Computed values

[rev-vdW-DF2] surface reaction CH3C(C)CHC(C)C_ads → CH3C(C)CHCC_ads + C_ads over Ru(0001): breaking C–C bond length in the transition state = 2.30 angstrom, transition-state imaginary-mode wavenumber with immobile slab atoms, sign dropped = 222 cm⁻¹, q_ads(TS), net Bader charge = -1.52 e, E_ZPE(TS) − E_ZPE(IS) = -0.08 eV
[rev-vdW-DF2] CH2CH* fragmentation step giving CH2* + CH* on an Mo(111) slab: breaking C–C bond length in the transition state = 2.02 angstrom, transition-state imaginary-mode wavenumber with immobile slab atoms, sign dropped = 409 cm⁻¹, q_ads(TS), net Bader charge = -1.46 e, E_ZPE(TS) − E_ZPE(IS) = -0.12 eV
[rev-vdW-DF2] CH2CCH* fragmentation step giving CH2C* + CH* on an Ir(111) slab: breaking C–C bond length in the transition state = 2.22 angstrom, transition-state imaginary-mode wavenumber with immobile slab atoms, sign dropped = 199 cm⁻¹, q_ads(TS), net Bader charge = -0.50 e, E_ZPE(TS) − E_ZPE(IS) = -0.05 eV
[rev-vdW-DF2] scission of a ring bond in cyclo[CCCHCHCHCH]*, yielding CCHCHCHCHC*, on Rh(111) (remark: the barrier may be too low, as DFT didn't follow the whole path): breaking C–C bond length in the transition state = 1.95 angstrom, transition-state imaginary-mode wavenumber with immobile slab atoms, sign dropped = 89 cm⁻¹, q_ads(TS), net Bader charge = -0.42 e, E_ZPE(TS) − E_ZPE(IS) = -0.09 eV
[rev-vdW-DF2] surface reaction CCO_ads → CO_ads + C_ads over Co(0001): breaking C–C bond length in the transition state = 1.79 angstrom, transition-state imaginary-mode wavenumber with immobile slab atoms, sign dropped = 420 cm⁻¹, q_ads(TS), net Bader charge = -0.72 e, E_ZPE(TS) − E_ZPE(IS) = -0.06 eV
[rev-vdW-DF2] dissociation of adsorbed CHCHCHCCH into adsorbed CHCHCH and CHC on the Al-terminated RuAl(100) surface: breaking C–C bond length in the transition state = 2.29 angstrom, transition-state imaginary-mode wavenumber with immobile slab atoms, sign dropped = 266 cm⁻¹, q_ads(TS), net Bader charge = -3.32 e, E_ZPE(TS) − E_ZPE(IS) = -0.09 eV
[rev-vdW-DF2] the reaction star-C4* → CCC* + C* on Ru/Si-terminated CsCl-type RuSi(110), star-C4: three bare carbon atoms around a fourth: breaking C–C bond length in the transition state = 2.22 angstrom, transition-state imaginary-mode wavenumber with immobile slab atoms, sign dropped = 416 cm⁻¹, q_ads(TS), net Bader charge = -3.60 e, E_ZPE(TS) − E_ZPE(IS) = -0.08 eV
[rev-vdW-DF2] reaction cyclo[C(CCH2)CHCHCHCH]* → cyclo[C(C)CHCHCHCH]* + CH2* on Ni-terminated δ-Ni2Si(100) (axes b < a < c): breaking C–C bond length in the transition state = 2.07 angstrom, transition-state imaginary-mode wavenumber with immobile slab atoms, sign dropped = 308 cm⁻¹, q_ads(TS), net Bader charge = -1.33 e, E_ZPE(TS) − E_ZPE(IS) = -0.05 eV